DFT results

| Formula | Space group | System | Method | Remark | Result |
|---|---|---|---|---|---|
| the gas-phase dissociative ionization e⁻ + PHF2 → PHF + F⁺ + 2 e⁻ | - | - | B2GP-PLYP-D3(BJ)//ωB97X-D3(BJ) | not checked against measurements | thermochemical threshold energy at 0 K 22.48 eV |
| dipolar dissociation (DD) channel e⁻ + OsO$_2$F$_2$ → O⁻ + [OsOF$_2$]⁺ + e⁻ (gas phase) | - | - | PBE0-D3(BJ)//ωB97X-D3(BJ) | not checked against measurements | thermochemical threshold energy at 0 K 13.07 eV |
| gaseous BO | - | name: boron monoxide | ωB97M-V without VV10//ωB97X-D3(BJ) | not checked against measurements | mean static electronic polarizability 2.55 Å³ |
| a free-standing (011) film of 6 cation layers cut from monoclinic (P21/c) HfO2 | - | bare | r2SCAN+rVV10 | not checked against measurements | mean cation Bader charge in cation layer 1 (counted from the surface, mean of both faces) 2.58 e; mean cation Bader charge in cation layer 2 (counted from the surface, mean of both faces) 2.64 e; mean cation Bader charge in cation layer 3 (counted from the surface, mean of both faces) 2.65 e |
| Ge(100)-(2×1):H,OH (one of each per dimer, OH at the same end of every dimer in a row) | - | band of the Ge-O stretch of OH bonded to Ge (2 modes per cell) at the reacting site before the step O-H* + Hf(NMe2)4 → O-Hf(NMe2)3* + HNMe2, 1.3 nm² per periodic cell | r2SCAN+rVV10 | not checked against measurements; this method's intensities are noisy on Si and Ge, and weak ones by twofold or more | infrared intensity (per cell, field normal to the surface) 50 km/mol |
| BaRh$_2$Ge$_2$ | I4/mmm | r²SCAN geometry | LAK + Boltzmann transport with a constant mean free path | the same calculation in r2SCAN missed its lab check; the mean Hall coefficient's sign depends on the scattering that is assumed | ordinary weak-field Hall coefficient at 295 K (negative if electron-like) (field along a) 8.07 ×10⁻¹⁰ m³/C; ordinary weak-field Hall coefficient at 295 K (negative if electron-like) (field along c) -18.2 ×10⁻¹⁰ m³/C; ordinary weak-field Hall coefficient at 295 K (negative if electron-like) (averaged over directions) -0.700 ×10⁻¹⁰ m³/C |
| gaseous SiClBrI2 | - | name: bromochlorodiiodosilane | CCSD(T)//ωB97X-D3(BJ) | not checked against measurements | adiabatic ionization energy (the cation is rearranged) 9.42 eV; vertical electron affinity 0.31 eV; adiabatic electron affinity 1.53 eV; anion vertical detachment energy 2.62 eV |
| zinc-blende SiGe | F-43m | interstitial B, an ordered alloy, net spin 0 μB at charge +1 and 1 μB at charge 0, in a metastable form at charge +1 | HISS | one charge is never the lowest (negative U) | mass-weighted displacement ΔQ between the charge states (+1/0) 3.01 amu^½ Å; largest displacement of an atom between the charge states (+1/0) 0.33 Å |
| glassy InGaZnO$_4$ | - | O atom (bonded to 2 In and 1 Ga; 3.60 Å from the defect) at interstitial H (charge -1; as a hydroxyl; nearest metals Ga at 2.4 Å, Ga at 2.5 Å, Ga at 2.7 Å, In at 2.8 Å and Ga at 2.9 Å) | r2SCAN | such values missed their lab check; a learned potential made the glass; it may ionize in a larger cell; metals trap two of the electrons, and in HSE06 such forms are almost never as stable as charge +1; the sign means little, as η is near 1 | quadrupole coupling C_Q of ¹⁷O 4.39 MHz; field-gradient asymmetry η 0.98 |
| amorphous Si$_3$N$_4$ film surface (4.3 NH$_2$/nm² and 4.3 NH/nm²) against amorphous SiO$_2$ film surface (4.1 OH/nm²) | - | initial uptake of HfCl4 after the inhibitor (dimethylamino)trimethylsilane (100 Pa; a layer with a one-molecule gap in each cell wherever it stays), partial pressure of the precursor: 10 Pa | transition-state theory on optB88-vdW//r2SCAN+rVV10 (no better than guessing on published processes) | r2SCAN+rVV10 missed its lab check on sticking probabilities; first steps on ideal surfaces, not a film's selectivity; one patch of a glass that a learned potential made; the slab has a lower form; this approach missed its lab check on selectivity; uptake on Si3N4 may be too high; uptake on SiO2 may be too high | log10 of the uptake rate on Si3N4 over that on SiO2 (150 °C) 0.4; log10 of the uptake rate on Si3N4 over that on SiO2 (250 °C) 1.0 |
| the gas-phase reaction Ti(NH2)2(NMe2)2 → Ti(NH2)(NMe2)2 + NH2 | - | - | ωB97M(2)//PBE0-D3(BJ) | not checked against measurements | bond dissociation enthalpy at 298 K 376.4 kJ/mol |
| gaseous Mo(CO)(N2)⁺ | - | sextet, cation of: carbonyl(dinitrogen)molybdenum | B2GP-PLYP-D3(BJ)//ωB97X-D3(BJ) | - | electronic energy of the quartet relative to the sextet 0.59 eV |
| HfF$_4$(100) plus one HfF$_4$ unit | - | reaction Hf(py)* + 4 F* → HfF4(py)(g) (py = pyridine) at the added Hf atom (originally bonded to 6 F), 1.52 nm² slab cell | r2SCAN+rVV10 | not checked against measurements | desorption energy of the etch product 2.75 eV |
| gas-phase dissociative ionization e⁻ + CH3CO → CH2=C=O + H⁺ + 2 e⁻ | - | parent molecule: acetyl radical | CCSD(T)//ωB97X-D3(BJ) | not checked against measurements | thermochemical threshold energy at 0 K 15.40 eV |
| cleavage of nitrogen from surface-bound CH$_2$N, with CH$_2$ and N both staying adsorbed, on θ-CuAl$_2$(001) terminated by aluminum | - | - | r2SCAN+rVV10//rev-vdW-DF2 | not checked against measurements | reaction energy (each species adsorbed separately) -1.10 eV |
| HfZrO4 | Cmmm | interstitial Ti | HSE06 | a lower state may be missing; this method missed its lab check | highest stable charge 4 e |